At the SCAN level, Bi2Rh2O7 [Fd-3m] shows a density of 9.03 g/cm³ and a states at Fermi level of 0.45 per eV per atom. According to r²SCAN+rVV10, PdIn [P6/mmm] has a density of 9.17 g/cm³, an energy above competing phases of 45 meV/atom, a cohesive energy of 4.09 eV/atom and a states at Fermi level of 0.38 per eV per atom. As measured, LiInS2 (Pna21) has a density of 3.54 g/cm³ (orthorhombic). At the DFT-r2SCAN level, orthorhombic lithium thioindate shows a density of 3.37 g/cm³, an energy above competing phases of -63 meV/atom and a cohesive energy of 3.61 eV/atom. According to rev-vdW-DF2, LuYSbS [R3m] has a density of 7.21 g/cm³, an energy above competing phases of 49 meV/atom and a states at Fermi level of 0.41 per eV per atom. According to DFT-r2SCAN, Ta$_{8}$MoGa$_{2}$Sn [P4$_{2}$/mmc] has a density of 14.31 g/cm³, an energy above competing phases of 101 meV/atom, a cohesive energy of 6.64 eV/atom and a states at Fermi level of 1.14 per eV per atom. At the r²SCAN+rVV10 level, Sr$_{3}$SnI$_{2}$ [Fddd] shows a density of 4.37 g/cm³, an energy above competing phases of 18 meV/atom and a cohesive energy of 3.38 eV/atom. At the DFT-r2SCAN level, Ba$_{7}$Ru$_{2}$O$_{12}$ [P2$_{1}$] shows a density of 6.05 g/cm³ and a cohesive energy of 5.26 eV/atom. At the DFT-r2SCAN level, NiTi$_{2}$O$_{5}$ [Cmcm] shows a density of 4.34 g/cm³, an energy above competing phases of 34 meV/atom and a cohesive energy of 6.29 eV/atom. According to DFT-r2SCAN, ScZr$_{3}$N$_{4}$ [Pm-3m] has a density of 6.55 g/cm³, an energy above competing phases of 5 meV/atom, a cohesive energy of 7.05 eV/atom and a states at Fermi level of 0.28 per eV per atom. According to DFT-r2SCAN, Dy$_{6}$TeO$_{12}$ [R-3] has a density of 8.37 g/cm³. According to DFT-r2SCAN, ScTiCuAl$_{4}$Si [Pmm2] has a density of 3.97 g/cm³, a cohesive energy of 4.38 eV/atom and a states at Fermi level of 0.329 per eV per atom. At the DFT-r2SCAN level, Y$_{5}$Ir$_{2}$Pb [I4/mcm] shows a density of 8.33 g/cm³, a cohesive energy of 5.49 eV/atom and a states at Fermi level of 0.99 per eV per atom. According to DFT-r2SCAN, Ba$_{2}$Pb [Fm-3m] has a density of 5.24 g/cm³, an energy above competing phases of 53 meV/atom and a cohesive energy of 2.99 eV/atom. According to r²SCAN+rVV10, PbSn$_{2}$TeSe$_{2}$ [Pnma] has a density of 6.86 g/cm³ and a cohesive energy of 3.44 eV/atom. At the r²SCAN+U level, aluminum vanadate [P-1] shows a density of 3.33 g/cm³ and an energy above competing phases of -35 meV/atom. At the r²SCAN+U+rVV10 level, sodium hexachlorotitanate [P-3m1] shows a density of 2.38 g/cm³ and an energy above competing phases of 35 meV/atom. At the DFT-r2SCAN level, ScTiTaMoC$_{4}$ [P-6m2] shows a density of 7.98 g/cm³, an energy above competing phases of 20 meV/atom, a cohesive energy of 7.30 eV/atom and a states at Fermi level of 0.22 per eV per atom. Experimentally, SiB6 (Pnnm) has a density of 2.47 g/cm³ (specific gravity). At the DFT-PBEsol level, silicon hexaboride [R-3m] shows a density of 2.40 g/cm³, an energy above competing phases of 88 meV/atom and a states at Fermi level of 0.31 per eV per atom. According to DFT-r2SCAN, ordered Ta$_{3}$Sn$_{0.5}$Ge$_{0.5}$ [Pm-3] has a density of 14.88 g/cm³, a cohesive energy of 6.98 eV/atom and a states at Fermi level of 1.232 per eV per atom. At the DFT-r2SCAN level, ordered Hg$_{0.5}$Zn$_{0.5}$Sb [P2$_{1}$/c] shows a density of 7.81 g/cm³, a cohesive energy of 1.76 eV/atom and a states at Fermi level of 0.005 per eV per atom. At the DFT-r2SCAN level, Fe2Ga [P-3m1] shows a density of 8.11 g/cm³, an energy above competing phases of 5 meV/atom, a cohesive energy of 4.17 eV/atom and a states at Fermi level of 0.31 per eV per atom. At the r²SCAN+U level, CuBe2CoO4 [P63/mmc] shows a density of 5.11 g/cm³ and an energy above competing phases of 18 meV/atom. At the DFT-r2SCAN level, Pd2Cu5Be5 [P4/mmm] shows a density of 7.64 g/cm³, an energy above competing phases of 24 meV/atom, a cohesive energy of 4.11 eV/atom and a states at Fermi level of 0.30 per eV per atom. According to DFT-PBEsol, ScWC$_{2}$ [I4$_{1}$/amd] has a density of 9.78 g/cm³, an energy above competing phases of 28 meV/atom and a states at Fermi level of 0.24 per eV per atom. According to r²SCAN+U, Lu$_{3}$BiMo$_{2}$O$_{12}$ [P2$_{1}$/c] has a density of 8.36 g/cm³ and an energy above competing phases of 18 meV/atom. According to DFT-r2SCAN, Pb2TiO4 [P42/mbc] has a density of 7.67 g/cm³, an energy above competing phases of 22 meV/atom and a cohesive energy of 5.23 eV/atom. According to r²SCAN+rVV10, Cs$_{4}$Te$_{2}$Se$_{3}$S [P1] has a density of 4.64 g/cm³, an energy above competing phases of 2 meV/atom and a cohesive energy of 2.97 eV/atom. At the DFT-r2SCAN level, ScHf$_{3}$N$_{4}$ [Pm-3m] shows a density of 11.53 g/cm³, an energy above competing phases of 12 meV/atom and a states at Fermi level of 0.25 per eV per atom. According to r²SCAN+rVV10, Th$_{2}$SBr$_{2}$ [R-3m] has a density of 7.66 g/cm³, an energy above competing phases of -7 meV/atom, a cohesive energy of 5.58 eV/atom and a states at Fermi level of 0.38 per eV per atom. According to DFT-r2SCAN, CaAu$_{3}$HgBi [R3m] has a density of 13.04 g/cm³, an energy above competing phases of 47 meV/atom, a cohesive energy of 2.89 eV/atom and a states at Fermi level of 0.06 per eV per atom. As measured, MoO2 (P21/c) has a density of 6470 kg/m³ (298 K) and a cohesive energy of 6 eV per atom (heat of atomization of crystalline solid). At the r²SCAN+rVV10 level, molybdenum dioxide [P6$_{3}$/mmc] shows a density of 6.32 g/cm³, an energy above competing phases of 85 meV/atom and a cohesive energy of 5.97 eV/atom. At the DFT-r2SCAN level, Li$_{5}$Ag$_{4}$Sb$_{3}$ [I-4m2] shows a density of 6.23 g/cm³, an energy above competing phases of 23 meV/atom, a cohesive energy of 2.64 eV/atom and a states at Fermi level of 0.01 per eV per atom.